Calculations on one Ru atom on free-standing monolayer 1H-WSe2 with one W vacancy (where it lands from above, in a periodic sheet of 80 atoms) with HSE06+rVV10 on r2SCAN+rVV10 geometries yield a HOMO energy relative to the vacuum level on the atom's side of -5.12 eV and a LUMO energy relative to the vacuum level on the atom's side of -4.43 eV.
With HSE06+rVV10 on r2SCAN+rVV10 geometries, we obtain for one sodium atom on free-standing monolayer 1H-WSe₂ with a vacancy of one tungsten and all its six selenium neighbours (adsorbed state, 74-atom supercell of the sheet) a HOMO energy relative to the vacuum level on the atom's side of -5.39 eV and a LUMO energy relative to the vacuum level on the atom's side of -4.75 eV.
Calculations on Hf adatom on freestanding h-BN monolayer with one missing hexagonal ring (six atoms) (adsorbed state, 66-atom supercell of the sheet) with r2SCAN+rVV10 yield a HOMO energy relative to the vacuum level on the atom's side of -4.67 eV and a LUMO energy relative to the vacuum level on the atom's side of -3.28 eV.
With r2SCAN+rVV10, we obtain for Cd single atom on defective free-standing 1H-MoSe₂ monolayer with one missing Mo atom (adsorbed state, 80-atom supercell of the sheet) a HOMO energy relative to the vacuum level on the atom's side of -5.34 eV and a LUMO energy relative to the vacuum level on the atom's side of -5.05 eV.
With r2SCAN+rVV10, we obtain for Zr single atom on defective free-standing 1H-WS₂ monolayer with one missing W atom (adsorbed state, 80-atom supercell of the sheet) a HOMO energy relative to the vacuum level on the atom's side of -5.83 eV and a LUMO energy relative to the vacuum level on the atom's side of -5.59 eV.
With r2SCAN+rVV10, we obtain for Rh single atom on a free-standing 1H-MoSe₂ monolayer with a single O-for-Se substitution in the top Se layer (where the adatom comes to rest from above, 2D periodic sheet model with 81 atoms) a HOMO energy relative to the vacuum level on the atom's side of -4.83 eV and a LUMO energy relative to the vacuum level on the atom's side of -4.17 eV.
With HSE06+rVV10 on r2SCAN+rVV10 geometries, we obtain for one iridium atom on free-standing monolayer 1H-WS₂ with a vacancy of one tungsten and all its six sulfur neighbours (adsorbed state, 74-atom supercell of the sheet) a HOMO energy relative to the vacuum level on the atom's side of -6.05 eV and a LUMO energy relative to the vacuum level on the atom's side of -5.41 eV.
Calculations on one K atom on free-standing monolayer 1H-MoS2 with a 21.8° tilt boundary of pentagons and heptagons, with S-S bonds (where it lands, in a periodic sheet of 120 atoms) with HSE06+rVV10 on r2SCAN+rVV10 geometries (remark: the cell has a second, opposite boundary; the spin state depends on the k-mesh) yield a HOMO energy relative to the vacuum level on the atom's side of -5.17 eV and a LUMO energy relative to the vacuum level on the atom's side of -4.79 eV.
With HSE06+rVV10 on r2SCAN+rVV10 geometries, we obtain for one Rh atom on free-standing monolayer 1H-WS2 with one S vacancy in the upper face (where it lands from above, in a periodic sheet of 80 atoms) a HOMO energy relative to the vacuum level on the atom's side of -6.01 eV and a LUMO energy relative to the vacuum level on the atom's side of -4.30 eV.
Calculations on one Pd atom on free-standing monolayer 1H-MoTe2 with two Te vacancies, one in each face and as close as they can be (where it lands, in a periodic sheet of 61 atoms) with r2SCAN+rVV10 yield a HOMO energy relative to the vacuum level on the atom's side of -5.00 eV and a LUMO energy relative to the vacuum level on the atom's side of -3.92 eV.
With HSE06+rVV10 on r2SCAN+rVV10 geometries, we obtain for Pd adatom on free-standing single-layer hexagonal BN with a four-atom vacancy (one N plus its three nearest neighbours) and 6 O-substituted rim atoms (adsorbed state, 68-atom supercell of the sheet) a HOMO energy relative to the vacuum level on the atom's side of -3.30 eV and a LUMO energy relative to the vacuum level on the atom's side of -1.26 eV.
With HSE06+rVV10 on r2SCAN+rVV10 geometries, we obtain for Al single atom on a free-standing 1H-MoS₂ monolayer with a single O-for-S substitution in the top S layer (where the adatom comes to rest from above, 2D periodic sheet model with 81 atoms) (remark: the spin state depends on the k-mesh) a HOMO energy relative to the vacuum level on the atom's side of -4.62 eV and a LUMO energy relative to the vacuum level on the atom's side of -4.25 eV.
Calculations on K single atom on defective free-standing 1H-MoSe₂ monolayer with one missing Mo atom (adsorbed state, 80-atom supercell of the sheet) with HSE06+rVV10 on r2SCAN+rVV10 geometries yield a HOMO energy relative to the vacuum level on the atom's side of -4.62 eV and a LUMO energy relative to the vacuum level on the atom's side of -3.87 eV.
With HSE06+rVV10 on r2SCAN+rVV10 geometries, we obtain for Ta single atom on defective free-standing 1H-WS₂ monolayer with one missing W atom (adsorbed state, 80-atom supercell of the sheet) a HOMO energy relative to the vacuum level on the atom's side of -6.16 eV and a LUMO energy relative to the vacuum level on the atom's side of -5.77 eV.
Calculations on one W atom on free-standing pristine monolayer 1T-PtS2 (where it lands, in a periodic sheet of 48 atoms) with HSE06+rVV10 on r2SCAN+rVV10 geometries yield a HOMO energy relative to the vacuum level on the atom's side of -5.61 eV and a LUMO energy relative to the vacuum level on the atom's side of -4.84 eV.
With r2SCAN+rVV10, we obtain for one Ta atom on free-standing monolayer 1H-MoS2 with two S vacancies, one in each face and as close as they can be (where it lands, in a periodic sheet of 79 atoms) a HOMO energy relative to the vacuum level on the atom's side of -5.06 eV and a LUMO energy relative to the vacuum level on the atom's side of -4.49 eV.
With HSE06+rVV10 on r2SCAN+rVV10 geometries, we obtain for one Al atom on free-standing monolayer 1H-MoSe2 with a vacancy of one Mo and three of its Se neighbours (cut from the upper face) (where it lands from above, in a periodic sheet of 77 atoms) a HOMO energy relative to the vacuum level on the atom's side of -5.52 eV and a LUMO energy relative to the vacuum level on the atom's side of -4.75 eV.
With r2SCAN+rVV10, we obtain for one Cs atom on free-standing monolayer 1H-MoS2 with a 21.8° tilt boundary of pentagons and heptagons, with Mo-Mo bonds (where it lands, in a periodic sheet of 120 atoms) (remark: the cell has a second, opposite boundary) a HOMO energy relative to the vacuum level on the atom's side of -4.81 eV and a LUMO energy relative to the vacuum level on the atom's side of -4.60 eV.
With HSE06+rVV10 on r2SCAN+rVV10 geometries, we obtain for one W atom on free-standing monolayer 1H-MoSe2 with a vacancy of one Mo and all its six Se neighbours (where it lands, in a periodic sheet of 74 atoms) a HOMO energy relative to the vacuum level on the atom's side of -5.64 eV and a LUMO energy relative to the vacuum level on the atom's side of -4.53 eV.
Calculations on one Au atom on free-standing monolayer 1H-WS2 with two neighbouring empty S columns (where it lands, in a periodic sheet of 77 atoms) with HSE06+rVV10 on r2SCAN+rVV10 geometries yield a HOMO energy relative to the vacuum level on the atom's side of -5.51 eV and a LUMO energy relative to the vacuum level on the atom's side of -4.65 eV.
With r2SCAN+rVV10, we obtain for single Rh atom on suspended pristine single-layer h-BN, 4% biaxial tension applied (adsorbed state, 72-atom supercell of the sheet) a HOMO energy relative to the vacuum level on the atom's side of -4.37 eV and a LUMO energy relative to the vacuum level on the atom's side of -3.20 eV.
With r2SCAN+rVV10, we obtain for one Rh atom on free-standing monolayer 1H-MoS2 with a 21.8° tilt boundary of pentagons and heptagons, with Mo-Mo bonds (where it lands, in a periodic sheet of 120 atoms) (remark: the cell has a second, opposite boundary; the spin state depends on the k-mesh) a HOMO energy relative to the vacuum level on the atom's side of -5.45 eV and a LUMO energy relative to the vacuum level on the atom's side of -5.31 eV.
Calculations on isolated ruthenium atom on a free-standing hexagonal BN monolayer with a single nitrogen vacancy (where the adatom comes to rest from above, 2D periodic sheet model with 71 atoms) with HSE06+rVV10 on r2SCAN+rVV10 geometries yield a HOMO energy relative to the vacuum level on the atom's side of -5.24 eV and a LUMO energy relative to the vacuum level on the atom's side of -2.76 eV.
With HSE06+rVV10 on r2SCAN+rVV10 geometries, we obtain for single V atom on freestanding 1T-ZrS₂ monolayer with one S vacancy in the top S layer (where the adatom comes to rest from above, 2D periodic sheet model with 47 atoms) (remark: the spin state depends on the k-mesh) a HOMO energy relative to the vacuum level on the atom's side of -4.95 eV and a LUMO energy relative to the vacuum level on the atom's side of -4.61 eV.
With HSE06+rVV10 on r2SCAN+rVV10 geometries, we obtain for Sb single atom on pristine 1H-phase MoSe₂ monolayer, free-standing (adsorbed state, 81-atom supercell of the sheet) a HOMO energy relative to the vacuum level on the atom's side of -5.54 eV and a LUMO energy relative to the vacuum level on the atom's side of -3.85 eV.
With r2SCAN+rVV10, we obtain for one Mn atom on free-standing pristine hexagonal bilayer SiO2 (where it lands, in a periodic sheet of 84 atoms) a HOMO energy relative to the vacuum level on the atom's side of -4.51 eV and a LUMO energy relative to the vacuum level on the atom's side of -2.69 eV.
With r2SCAN+rVV10, we obtain for one Pd atom on free-standing monolayer 1H-MoSe2 with one Se vacancy in the upper face (where it lands from above, in a periodic sheet of 80 atoms) a HOMO energy relative to the vacuum level on the atom's side of -5.49 eV and a LUMO energy relative to the vacuum level on the atom's side of -4.16 eV.
With HSE06+rVV10 on r2SCAN+rVV10 geometries, we obtain for one titanium atom on an unsupported 1H-WS₂ monolayer with a pair of sulfur vacancies stacked directly above one another in the two faces (adsorbed state, 79-atom supercell of the sheet) a HOMO energy relative to the vacuum level on the atom's side of -5.66 eV and a LUMO energy relative to the vacuum level on the atom's side of -3.80 eV.
Calculations on one Mg atom on a free-standing 1H-MoSe₂ monolayer with an Se tetravacancy, two adjacent sites vacant in both the top and bottom faces (adsorbed state, 77-atom supercell of the sheet) with r2SCAN+rVV10 yield a HOMO energy relative to the vacuum level on the atom's side of -5.11 eV and a LUMO energy relative to the vacuum level on the atom's side of -4.55 eV.
Calculations on one Cr atom on free-standing monolayer 1H-MoS2 with a vacancy of one Mo and all its six S neighbours (where it lands, in a periodic sheet of 74 atoms) with HSE06+rVV10 on r2SCAN+rVV10 geometries yield a HOMO energy relative to the vacuum level on the atom's side of -6.07 eV and a LUMO energy relative to the vacuum level on the atom's side of -5.37 eV.
With r2SCAN+rVV10, we obtain for free-standing defect-free H-phase MoS₂ monolayer with one Na adatom, at 2% biaxial tensile strain (adsorbed state, 81-atom supercell of the sheet) (remark: the spin state depends on the k-mesh) a HOMO energy relative to the vacuum level on the atom's side of -4.02 eV and a LUMO energy relative to the vacuum level on the atom's side of -3.94 eV.
Calculations on a single Ni atom on a free-standing 1H-MoS₂ sheet one layer thick, with one S vacancy on its upper face, stretched 4% biaxially (where the adatom comes to rest from above, 2D periodic sheet model with 80 atoms) with HSE06+rVV10 on r2SCAN+rVV10 geometries yield a HOMO energy relative to the vacuum level on the atom's side of -6.05 eV and a LUMO energy relative to the vacuum level on the atom's side of -4.85 eV.